Computed values

## Mg1 O4 Zn3, (100)-oriented slab, t ≈ 11 Å, outermost Zn atoms replaced with Sn
WC results
ionization potential (IP): 4.39 eV

## Mo8 Ta3 (C2/m)
r2SCAN+rVV10 results
volume per atom: 16.1 Å^3/atom